Relaxed structures from a DFT study of the reaction B(CH3)3(g) → B(CH3)2* + CH3* (dissociative adsorption; B(CH3)2 goes to the Ge rest atom and CH3 to the Ge adatom) at an adatom and the nearest rest atom (bare Ge and bare Ge) on clean Ge(111)-2×2 with adatoms

They can include metastable forms and reference structures, such as a clean host or a free molecule. Learned potentials proposed many of the starting structures, and made any amorphous part.

A slab (BC3Ge99H21), relaxed in r2SCAN+rVV10 with the first 36 atoms held:
124
Lattice="13.8573 0 0 6.9286 12.0007 0 0 0 30" pbc="T T F"
H 0 0 6
H 6.929 0 6
H 3.464 2 6
H 10.393 2 6
H 6.929 4 6
H 13.857 4 6
H 3.464 6 6
H 10.393 6 6
H 6.929 8.001 6
H 13.857 8.001 6
H 10.393 10.001 6
H 17.322 10.001 6
Ge 0 0 7.54
Ge 6.929 0 7.54
Ge 3.464 2 7.54
Ge 10.393 2 7.54
Ge 6.929 4 7.54
Ge 13.857 4 7.54
Ge 3.464 6 7.54
Ge 10.393 6 7.54
Ge 6.929 8.001 7.54
Ge 13.857 8.001 7.54
Ge 10.393 10.001 7.54
Ge 17.322 10.001 7.54
Ge 2.309 0 8.357
Ge 9.238 0 8.357
Ge 5.774 2 8.357
Ge 12.703 2 8.357
Ge 2.309 4 8.357
Ge 9.238 4 8.357
Ge 5.774 6 8.357
Ge 12.703 6 8.357
Ge 9.238 8.001 8.357
Ge 16.167 8.001 8.357
Ge 5.774 10.001 8.357
Ge 12.703 10.001 8.357
Ge 2.305 0.009 10.808
Ge 5.774 2 10.762
Ge 12.712 2.001 10.807
Ge 2.306 3.993 10.808
Ge 9.233 4.008 10.808
Ge 5.782 6 10.808
Ge 12.702 6.001 10.759
Ge 9.233 7.993 10.807
Ge 16.161 8.01 10.806
Ge 5.774 10.001 10.758
Ge 12.71 10.002 10.808
Ge 16.162 11.994 10.808
Ge 4.631 0.02 11.6
Ge 8.06 2 11.6
Ge 4.631 3.979 11.6
Ge 11.56 4.02 11.593
Ge 14.989 6.001 11.593
Ge 4.63 8.02 11.593
Ge 11.559 7.98 11.593
Ge 8.06 10 11.593
Ge 18.488 11.981 11.592
Ge 1.156 2 11.669
Ge 8.083 5.999 11.669
Ge 15.011 10.001 11.669
Ge 11.591 4.075 14.043
Ge 14.925 6.003 14.043
Ge 11.59 7.925 14.042
Ge 18.517 8.077 14.042
Ge 7.996 10.001 14.042
Ge 18.52 11.927 14.041
Ge 4.658 0.071 14.054
Ge 8.001 2.002 14.054
Ge 15.01 2.002 14.144
Ge 4.66 3.929 14.053
Ge 8.083 6.003 14.144
Ge 15.011 10.002 14.144
Ge 10.399 1.998 14.475
Ge 17.319 6.004 14.475
Ge 10.389 9.993 14.475
Ge 0.004 0.006 14.997
Ge 3.455 2 15.005
Ge 6.933 4.009 15.005
Ge 13.861 3.996 14.999
Ge 10.386 5.998 14.999
Ge 6.93 7.995 14.997
Ge 13.859 8.008 14.999
Ge 17.314 10.002 14.997
Ge 13.861 11.994 15.005
Ge 10.39 2.022 16.863
Ge 17.309 6.02 16.863
Ge 10.388 10.015 16.863
Ge 6.864 0.114 17.508
Ge 3.587 2.012 17.508
Ge 6.861 3.899 17.507
Ge 13.77 4.155 17.5
Ge 10.563 6.011 17.5
Ge 13.765 7.86 17.499
Ge 6.841 8.155 17.497
Ge 17.491 10.011 17.497
Ge 20.694 11.86 17.496
Ge 9.308 0.102 18.029
Ge 12.606 2.006 18.021
Ge 9.304 3.918 18.043
Ge 16.212 4.117 18.037
Ge 5.654 6.021 18.029
Ge 16.208 7.931 18.026
Ge 9.284 8.09 18.02
Ge 12.582 9.993 18.038
Ge 9.279 11.904 18.034
Ge 5.772 2.005 18.646
Ge 12.701 6.005 18.76
Ge 19.63 10.005 18.757
Ge 10.412 1.998 19.463
Ge 17.315 6.028 19.463
Ge 10.373 9.99 19.462
H 7.74 0.845 20.946
H 3.784 0.88 20.941
H 5.791 4.29 20.946
B 5.771 2.006 20.968
H 7.966 2.607 20.98
H 4.153 3.606 20.98
H 12.126 11.804 20.982
C 4.808 0.772 21.314
C 7.322 1.787 21.315
C 5.185 3.457 21.315
H 4.731 0.713 22.409
H 7.41 1.755 22.411
H 5.169 3.55 22.411

A slab (BC3Ge99H21), relaxed in r2SCAN+rVV10 with the first 36 atoms held:
124
Lattice="13.8573 0 0 6.9286 12.0007 0 0 0 30" pbc="T T F"
H 0 0 6
H 6.929 0 6
H 3.464 2 6
H 10.393 2 6
H 6.929 4 6
H 13.857 4 6
H 3.464 6 6
H 10.393 6 6
H 6.929 8.001 6
H 13.857 8.001 6
H 10.393 10.001 6
H 17.322 10.001 6
Ge 0 0 7.54
Ge 6.929 0 7.54
Ge 3.464 2 7.54
Ge 10.393 2 7.54
Ge 6.929 4 7.54
Ge 13.857 4 7.54
Ge 3.464 6 7.54
Ge 10.393 6 7.54
Ge 6.929 8.001 7.54
Ge 13.857 8.001 7.54
Ge 10.393 10.001 7.54
Ge 17.322 10.001 7.54
Ge 2.309 0 8.357
Ge 9.238 0 8.357
Ge 5.774 2 8.357
Ge 12.703 2 8.357
Ge 2.309 4 8.357
Ge 9.238 4 8.357
Ge 5.774 6 8.357
Ge 12.703 6 8.357
Ge 9.238 8.001 8.357
Ge 16.167 8.001 8.357
Ge 5.774 10.001 8.357
Ge 12.703 10.001 8.357
Ge 2.305 0.008 10.807
Ge 5.774 2 10.76
Ge 12.711 2.001 10.807
Ge 2.305 3.993 10.808
Ge 9.233 4.009 10.807
Ge 5.783 6.001 10.808
Ge 12.702 6.001 10.76
Ge 9.234 7.993 10.808
Ge 16.162 8.009 10.807
Ge 5.774 10 10.76
Ge 12.711 10.001 10.808
Ge 16.163 11.994 10.807
Ge 4.631 0.02 11.596
Ge 8.061 2 11.595
Ge 4.631 3.98 11.596
Ge 11.559 4.02 11.596
Ge 14.99 6 11.595
Ge 4.631 8.02 11.597
Ge 11.56 7.98 11.596
Ge 8.061 10 11.596
Ge 18.489 11.979 11.595
Ge 1.155 2 11.669
Ge 8.084 6 11.67
Ge 15.013 10.001 11.669
Ge 4.66 0.075 14.046
Ge 7.998 2.002 14.046
Ge 4.663 3.926 14.047
Ge 11.588 4.074 14.047
Ge 14.926 6.002 14.046
Ge 11.59 7.926 14.047
Ge 18.518 8.075 14.048
Ge 7.997 10.002 14.047
Ge 18.52 11.925 14.045
Ge 15.01 2.002 14.143
Ge 8.083 6.002 14.146
Ge 15.012 10.003 14.144
Ge 10.395 1.996 14.474
Ge 3.465 5.998 14.474
Ge 10.393 9.999 14.474
Ge 0.004 0.007 15.002
Ge 3.455 2 15
Ge 6.933 4.007 15.004
Ge 13.86 3.995 15.001
Ge 10.385 5.999 15.004
Ge 6.932 7.995 15.004
Ge 13.862 8.009 15
Ge 17.314 10.001 15.003
Ge 13.861 11.996 15.001
Ge 10.386 2.02 16.864
Ge 17.312 6.019 16.865
Ge 10.388 10.02 16.865
Ge 6.841 0.153 17.503
Ge 3.627 2.012 17.5
Ge 6.84 3.862 17.505
Ge 13.772 4.155 17.503
Ge 10.559 6.009 17.506
Ge 13.769 7.867 17.5
Ge 6.843 8.152 17.507
Ge 17.488 10.011 17.505
Ge 20.696 11.863 17.505
Ge 9.288 0.1 18.022
Ge 12.595 2.009 18.022
Ge 9.287 3.917 18.036
Ge 16.218 4.101 18.026
Ge 5.664 6.007 18.021
Ge 16.215 7.92 18.032
Ge 9.291 8.101 18.021
Ge 12.593 10.008 18.027
Ge 9.286 11.92 18.032
Ge 5.766 2.005 18.756
Ge 12.705 6.011 18.756
Ge 19.63 10.005 18.763
Ge 10.392 2.004 19.459
Ge 17.322 6.005 19.459
Ge 10.39 10.004 19.459
H 7.363 5.399 20.528
H 8.9 6.306 20.516
C 8.265 5.635 21.101
H 7.411 2.851 21.322
H 11.119 5.032 21.298
B 9.012 4.377 21.683
H 7.923 6.226 21.963
C 8.174 3.106 22.063
C 10.532 4.502 22.054
H 8.758 2.213 22.297
H 11.032 3.563 22.301
H 7.611 3.358 22.974
H 10.59 5.135 22.952

A slab (BC3Ge99H21), relaxed in r2SCAN+rVV10 with the first 36 atoms held:
124
Lattice="13.8573 0 0 6.9286 12.0007 0 0 0 30" pbc="T T F"
H 0 0 6
H 6.929 0 6
H 3.464 2 6
H 10.393 2 6
H 6.929 4 6
H 13.857 4 6
H 3.464 6 6
H 10.393 6 6
H 6.929 8.001 6
H 13.857 8.001 6
H 10.393 10.001 6
H 17.322 10.001 6
Ge 0 0 7.54
Ge 6.929 0 7.54
Ge 3.464 2 7.54
Ge 10.393 2 7.54
Ge 6.929 4 7.54
Ge 13.857 4 7.54
Ge 3.464 6 7.54
Ge 10.393 6 7.54
Ge 6.929 8.001 7.54
Ge 13.857 8.001 7.54
Ge 10.393 10.001 7.54
Ge 17.322 10.001 7.54
Ge 2.309 0 8.357
Ge 9.238 0 8.357
Ge 5.774 2 8.357
Ge 12.703 2 8.357
Ge 2.309 4 8.357
Ge 9.238 4 8.357
Ge 5.774 6 8.357
Ge 12.703 6 8.357
Ge 9.238 8.001 8.357
Ge 16.167 8.001 8.357
Ge 5.774 10.001 8.357
Ge 12.703 10.001 8.357
Ge 2.304 0.008 10.807
Ge 5.774 2.001 10.76
Ge 12.71 2 10.807
Ge 2.305 3.993 10.808
Ge 9.233 4.009 10.807
Ge 5.782 6.001 10.808
Ge 12.703 6 10.76
Ge 9.233 7.993 10.808
Ge 16.162 8.008 10.807
Ge 5.773 10.001 10.76
Ge 12.711 10.001 10.807
Ge 16.162 11.994 10.808
Ge 4.631 0.02 11.593
Ge 8.061 2.001 11.596
Ge 4.631 3.981 11.597
Ge 11.559 4.019 11.596
Ge 14.99 6 11.597
Ge 4.63 8.02 11.597
Ge 11.56 7.98 11.594
Ge 8.06 10 11.596
Ge 18.488 11.98 11.596
Ge 1.154 2 11.669
Ge 8.083 6 11.67
Ge 15.012 10 11.668
Ge 4.66 0.075 14.043
Ge 7.998 2.002 14.047
Ge 4.663 3.926 14.048
Ge 11.588 4.073 14.046
Ge 14.926 6.002 14.048
Ge 11.591 7.926 14.044
Ge 18.517 8.074 14.048
Ge 7.996 10.002 14.046
Ge 18.519 11.926 14.046
Ge 15.009 2.002 14.144
Ge 8.082 6.001 14.146
Ge 15.011 10.001 14.143
Ge 10.393 1.996 14.477
Ge 3.464 5.998 14.478
Ge 10.393 9.998 14.469
Ge 0.003 0.007 15.003
Ge 3.454 2 14.998
Ge 6.933 4.007 15.008
Ge 13.859 3.995 15.002
Ge 10.386 6 15
Ge 6.931 7.995 15.002
Ge 13.86 8.007 15.002
Ge 17.313 10.001 15.003
Ge 13.86 11.994 14.996
Ge 10.38 2.024 16.867
Ge 17.317 6.02 16.871
Ge 10.388 10.033 16.858
Ge 6.84 0.149 17.497
Ge 3.624 2.012 17.498
Ge 6.837 3.861 17.511
Ge 13.769 4.154 17.505
Ge 10.555 6.014 17.498
Ge 13.763 7.863 17.504
Ge 6.842 8.153 17.504
Ge 17.487 10.012 17.506
Ge 20.694 11.864 17.505
Ge 9.286 0.102 18.021
Ge 12.59 2.009 18.025
Ge 9.284 3.924 18.038
Ge 16.217 4.102 18.026
Ge 5.666 6.006 18.035
Ge 16.212 7.921 18.032
Ge 9.292 8.109 18.002
Ge 12.591 10.008 18.025
Ge 9.284 11.923 18.033
Ge 5.763 1.995 18.752
Ge 12.695 6.006 18.76
Ge 19.629 10.005 18.763
Ge 10.388 2.01 19.461
Ge 17.318 6.006 19.463
Ge 10.386 9.999 19.452
H 8.144 6.324 20.273
H 9.879 6.369 20.705
H 7.263 3.333 21.02
C 8.874 6.144 21.07
H 6.462 4.751 21.667
C 7.303 4.074 21.835
B 8.715 4.742 21.755
H 8.646 6.897 21.84
H 10.903 4.244 21.924
C 9.953 4.053 22.429
H 9.838 2.98 22.603
H 7.133 3.497 22.748
H 10.053 4.508 23.426

A slab (BC3Ge99H21), relaxed in r2SCAN+rVV10 with the first 36 atoms held:
124
Lattice="13.8573 0 0 6.9286 12.0007 0 0 0 30" pbc="T T F"
H 0 0 6
H 6.929 0 6
H 3.464 2 6
H 10.393 2 6
H 6.929 4 6
H 13.857 4 6
H 3.464 6 6
H 10.393 6 6
H 6.929 8.001 6
H 13.857 8.001 6
H 10.393 10.001 6
H 17.322 10.001 6
Ge 0 0 7.54
Ge 6.929 0 7.54
Ge 3.464 2 7.54
Ge 10.393 2 7.54
Ge 6.929 4 7.54
Ge 13.857 4 7.54
Ge 3.464 6 7.54
Ge 10.393 6 7.54
Ge 6.929 8.001 7.54
Ge 13.857 8.001 7.54
Ge 10.393 10.001 7.54
Ge 17.322 10.001 7.54
Ge 2.309 0 8.357
Ge 9.238 0 8.357
Ge 5.774 2 8.357
Ge 12.703 2 8.357
Ge 2.309 4 8.357
Ge 9.238 4 8.357
Ge 5.774 6 8.357
Ge 12.703 6 8.357
Ge 9.238 8.001 8.357
Ge 16.167 8.001 8.357
Ge 5.774 10.001 8.357
Ge 12.703 10.001 8.357
Ge 2.301 0.01 10.803
Ge 5.79 2 10.763
Ge 12.7 2 10.809
Ge 9.24 4.006 10.805
Ge 16.159 3.991 10.804
Ge 5.783 6.008 10.808
Ge 12.697 5.99 10.764
Ge 9.234 7.998 10.806
Ge 16.163 8.004 10.805
Ge 12.711 9.994 10.808
Ge 19.626 10.012 10.764
Ge 16.169 11.996 10.805
Ge 4.629 0.019 11.577
Ge 8.077 1.999 11.609
Ge 4.63 3.98 11.576
Ge 11.556 4.016 11.621
Ge 14.988 5.998 11.595
Ge 11.557 7.973 11.601
Ge 18.486 8.027 11.6
Ge 8.059 10.003 11.594
Ge 18.485 11.984 11.621
Ge 15.002 2 11.658
Ge 8.091 6 11.653
Ge 15.019 10 11.653
Ge 4.653 0.065 14.022
Ge 4.654 3.935 14.021
Ge 14.92 5.992 14.048
Ge 7.991 10.01 14.047
Ge 8.048 2.001 14.057
Ge 14.985 2.001 14.126
Ge 11.579 4.053 14.073
Ge 8.098 6.007 14.12
Ge 11.582 7.913 14.058
Ge 18.509 8.089 14.058
Ge 15.027 9.996 14.12
Ge 18.509 11.948 14.072
Ge 17.317 6.004 14.466
Ge 10.387 9.993 14.467
Ge 10.41 1.999 14.647
Ge 3.438 1.999 14.933
Ge 6.933 4.011 14.931
Ge 13.861 11.989 14.93
Ge 0.003 0.005 15.019
Ge 13.86 3.995 15.019
Ge 10.383 5.984 15.035
Ge 6.936 7.987 14.976
Ge 13.865 8.014 14.978
Ge 17.311 10.016 15.034
Ge 17.332 6.044 16.862
Ge 10.406 9.981 16.863
Ge 10.502 2.008 17.029
Ge 6.921 0.025 17.401
Ge 3.48 2.006 17.418
Ge 6.918 3.981 17.402
Ge 13.773 4.113 17.518
Ge 13.787 7.856 17.473
Ge 6.863 8.152 17.472
Ge 20.699 11.893 17.519
Ge 10.556 5.98 17.552
Ge 17.484 10.031 17.551
Ge 16.209 4.139 18.028
Ge 5.667 6.034 18.027
Ge 16.225 7.926 18.031
Ge 9.3 8.085 18.026
Ge 12.597 9.972 18.029
Ge 9.278 11.871 18.034
Ge 9.28 0.117 18.137
Ge 9.277 3.891 18.138
Ge 5.771 2.001 18.21
Ge 12.677 2.002 18.296
Ge 12.739 6.017 18.733
Ge 5.81 9.985 18.733
Ge 3.47 6.005 19.469
Ge 10.398 9.998 19.469
Ge 10.002 2.002 19.7
C 5.743 2.001 20.177
B 12.034 2.003 20.408
H 5.228 1.107 20.53
H 5.216 2.887 20.531
H 6.763 2.007 20.561
H 11.962 4.273 20.725
H 18.901 11.733 20.725
H 13.47 0.502 21.209
C 12.382 0.644 21.164
C 12.378 3.363 21.163
H 13.465 3.512 21.204
H 12.033 0.695 22.202
H 12.033 3.312 22.202

A slab (BC3Ge99H21), relaxed in r2SCAN+rVV10 with the first 36 atoms held:
124
Lattice="13.8573 0 0 6.9286 12.0007 0 0 0 30" pbc="T T F"
H 0 0 6
H 6.929 0 6
H 3.464 2 6
H 10.393 2 6
H 6.929 4 6
H 13.857 4 6
H 3.464 6 6
H 10.393 6 6
H 6.929 8.001 6
H 13.857 8.001 6
H 10.393 10.001 6
H 17.322 10.001 6
Ge 0 0 7.54
Ge 6.929 0 7.54
Ge 3.464 2 7.54
Ge 10.393 2 7.54
Ge 6.929 4 7.54
Ge 13.857 4 7.54
Ge 3.464 6 7.54
Ge 10.393 6 7.54
Ge 6.929 8.001 7.54
Ge 13.857 8.001 7.54
Ge 10.393 10.001 7.54
Ge 17.322 10.001 7.54
Ge 2.309 0 8.357
Ge 9.238 0 8.357
Ge 5.774 2 8.357
Ge 12.703 2 8.357
Ge 2.309 4 8.357
Ge 9.238 4 8.357
Ge 5.774 6 8.357
Ge 12.703 6 8.357
Ge 9.238 8.001 8.357
Ge 16.167 8.001 8.357
Ge 5.774 10.001 8.357
Ge 12.703 10.001 8.357
Ge 2.301 0.01 10.804
Ge 5.79 2 10.762
Ge 12.7 2 10.809
Ge 9.24 4.005 10.805
Ge 16.159 3.991 10.804
Ge 5.782 6.007 10.809
Ge 12.697 5.991 10.764
Ge 9.234 7.998 10.806
Ge 16.163 8.004 10.805
Ge 12.711 9.994 10.808
Ge 19.626 10.011 10.764
Ge 16.169 11.996 10.806
Ge 4.63 0.019 11.578
Ge 8.076 1.999 11.61
Ge 4.63 3.98 11.577
Ge 11.557 4.017 11.62
Ge 14.988 5.998 11.596
Ge 11.557 7.973 11.601
Ge 18.486 8.027 11.601
Ge 8.059 10.002 11.595
Ge 18.485 11.983 11.619
Ge 15.002 2 11.658
Ge 8.09 5.999 11.653
Ge 15.019 10 11.653
Ge 4.655 0.065 14.024
Ge 4.655 3.935 14.023
Ge 14.921 5.992 14.049
Ge 7.993 10.01 14.048
Ge 8.049 2 14.057
Ge 14.985 2.001 14.127
Ge 11.58 4.054 14.07
Ge 8.098 6.006 14.12
Ge 11.582 7.913 14.058
Ge 18.509 8.088 14.058
Ge 15.026 9.995 14.121
Ge 18.509 11.947 14.07
Ge 17.317 6.004 14.469
Ge 10.388 9.994 14.469
Ge 10.413 1.999 14.643
Ge 3.439 1.999 14.934
Ge 6.935 4.01 14.933
Ge 13.863 11.989 14.934
Ge 0.003 0.004 15.018
Ge 13.86 3.995 15.019
Ge 10.383 5.984 15.033
Ge 6.936 7.986 14.975
Ge 13.865 8.014 14.979
Ge 17.311 10.016 15.033
Ge 17.327 6.042 16.865
Ge 10.402 9.981 16.866
Ge 10.491 2.008 17.024
Ge 6.921 0.025 17.406
Ge 3.478 2.006 17.419
Ge 6.917 3.98 17.405
Ge 13.768 4.113 17.518
Ge 10.554 5.98 17.549
Ge 13.785 7.856 17.474
Ge 6.861 8.149 17.47
Ge 20.695 11.89 17.517
Ge 17.482 10.032 17.55
Ge 16.205 4.138 18.03
Ge 5.665 6.033 18.028
Ge 16.223 7.927 18.032
Ge 9.297 8.083 18.026
Ge 12.594 9.973 18.031
Ge 9.274 11.872 18.035
Ge 9.282 0.12 18.141
Ge 9.279 3.89 18.139
Ge 5.768 2.001 18.212
Ge 12.669 2 18.289
Ge 12.734 6.017 18.732
Ge 5.807 9.982 18.731
Ge 3.468 6.007 19.472
Ge 10.394 9.996 19.472
Ge 10.014 2.006 19.706
C 5.742 2.001 20.178
B 12.05 1.997 20.409
H 5.226 1.108 20.533
H 5.216 2.888 20.533
H 6.762 2.007 20.561
H 11.996 4.265 20.737
H 18.875 11.73 20.734
H 13.479 0.462 21.157
C 12.395 0.632 21.155
C 12.416 3.352 21.163
H 13.504 3.494 21.18
H 12.089 0.692 22.206
H 12.094 3.297 22.209
